At the MACE-MPA-0 (machine-learned potential) level, monoclinic Ni2Fe3 (No. 12) shows a heat of formation of 0.01 eV atom⁻¹. At the r²SCAN+D3(BJ) level, rhombohedral ordered Cd0.5Zn0.5S0.5Se0.5 (No. 160) (remark: doubtful: it includes the strain energy of another functional's geometry) shows a heat of formation of -0.80 eV atom⁻¹.